Calculated properties

A slab model of the (110) surface of Sr4RhAg2 (thickness ≈ 13 Å, indices referred to the ordered cell, Ba substituted for the outermost Sr) was studied in DFT-PBEsol, where its mean nearest-neighbour distance equals 2.851 Å and its thickness between the outermost atoms equals 12.31 Å. Ga3Al2P5(100) surface [C2] (film 8.6 angstroms in thickness) was studied in DFT-HSE06, where its mean nearest-neighbour distance equals 2.358 Å, its vertical distance between the film's topmost and bottommost nuclei equals 8.295 Å and its min. internuclear distance equals 2.268 Å. Within HSE06+D3, a two-dimensional crystal of Hf5SSe8Te [Cm] (number of layers: 2) is found to have a mean nearest-neighbour distance of 2.634 Å, a thickness between the outermost atoms of 9.863 Å and a mean interlayer distance of 6.426 Å. The (001) surface of AuCuSeS3 [P21/m] (22.9 Å film) was studied in DFT-HSE06, where its mean nearest-neighbour distance equals 2.221 Å, its vertical distance between the film's topmost and bottommost nuclei equals 20.96 Å and its min. internuclear distance equals 2.059 Å. Within DFT-r2SCAN, Ta6Nb5(001) surface [C2/m] (film 6.2 angstroms in thickness) is found to have a mean nearest-neighbour distance of 2.690 Å, a vertical distance between the film's topmost and bottommost nuclei of 4.938 Å and a min. internuclear distance of 2.491 Å. Within DFT-r2SCAN, Ca3InO(11-20) surface [P63/mmc] (film 10.2 angstroms in thickness) is found to have a mean nearest-neighbour distance of 2.555 Å, a vertical distance between the film's topmost and bottommost nuclei of 10.03 Å and a min. internuclear distance of 2.333 Å. YbPdZn(001) surface [Pnma] (film 15.6 angstroms in thickness) was studied in DFT-r2SCAN, where its mean nearest-neighbour distance equals 2.688 Å, its vertical distance between the film's topmost and bottommost nuclei equals 14.54 Å and its min. internuclear distance equals 2.535 Å. Within DFT-r2SCAN, Nb7Mo(100) surface [I4/mmm] (film 9.2 angstroms in thickness) is found to have a mean nearest-neighbour distance of 2.723 Å, a vertical distance between the film's topmost and bottommost nuclei of 6.890 Å and a min. internuclear distance of 2.668 Å. Hf2AlSi2(100) surface [Immm] (film 3.8 angstroms in thickness) was studied in DFT-r2SCAN, where its mean nearest-neighbour distance equals 2.560 Å, its vertical distance between the film's topmost and bottommost nuclei equals 2.579 Å and its min. internuclear distance equals 2.432 Å. Cu2In(001) surface [Cmcm] (film 6.4 angstroms in thickness) was studied in DFT-r2SCAN, where its mean nearest-neighbour distance equals 2.583 Å, its vertical distance between the film's topmost and bottommost nuclei equals 4.917 Å and its min. internuclear distance equals 2.497 Å. Within DFT-r2SCAN, MoPd2Au2(10-10) surface [P-3m1] (film 7.2 angstroms in thickness) is found to have a mean nearest-neighbour distance of 2.690 Å, a vertical distance between the film's topmost and bottommost nuclei of 6.358 Å and a min. internuclear distance of 2.570 Å. Within DFT-r2SCAN, Pb3SSe2(010) surface [C2/c] (film 12.8 angstroms in thickness) is found to have a mean nearest-neighbour distance of 2.819 Å, a vertical distance between the film's topmost and bottommost nuclei of 10.95 Å and a min. internuclear distance of 2.755 Å. Within DFT-r2SCAN, the (100) surface of Ti5ZnGa2 [I4/mmm] (9.9 Å film) is found to have a mean nearest-neighbour distance of 2.731 Å, a vertical distance between the film's topmost and bottommost nuclei of 8.190 Å and a min. internuclear distance of 2.673 Å. Within DFT-HSE06, InAlO3(100) surface [Pnma] (film 5.2 angstroms in thickness) is found to have a mean nearest-neighbour distance of 1.889 Å, a vertical distance between the film's topmost and bottommost nuclei of 4.421 Å and a min. internuclear distance of 1.817 Å. Within DFT-PBEsol, the (100) surface of NbVN2 [Imm2] (7.1 Å film) is found to have a mean nearest-neighbour distance of 2.042 Å, a vertical distance between the film's topmost and bottommost nuclei of 5.651 Å and a min. internuclear distance of 1.949 Å. The (100) surface of Rh2Pt [I4/mmm] (9.5 Å film) was studied in DFT-r2SCAN, where its mean nearest-neighbour distance equals 2.611 Å, its vertical distance between the film's topmost and bottommost nuclei equals 7.909 Å and its min. internuclear distance equals 2.576 Å.